Calculated properties

At the LDA level, wurtzite AlN with Nd on 8.33% of the cation sites (stress-free, one quasi-random Al44Nd4N48 cell) shows an ε⊥(0) relative to c at fixed strain of 9.25 and a static dielectric constant parallel to c at constant strain, ε∥^S of 11.06. At the r2SCAN-D4/SMD//B3LYP-D4 level, acidic Zr–N hydrolysis of ZrF₃-NHZr(OH)₃ (oxidized Zr nitride surface cluster) with H₃O⁺(aq) (3 extra explicit H2O, [etchant] = 1 M, hydrolysis pathway) (remark: this method missed its lab check; includes the metal's uptake of water; the metal may hold too few waters; forms with a further bridge, which can be much lower, were left out) shows a Gibbs free energy of the reactant complex relative to the separated reactants at 25 °C of -158.0 kJ mol⁻¹, a ΔG‡ (Zr–N cleavage, 25 °C, vs. separated reactants) of -105.3 kJ mol⁻¹ and a relative free energy of the product complex (PC) at 25 °C, with the sum of the isolated reactants set to zero of -226.1 kJ mol⁻¹.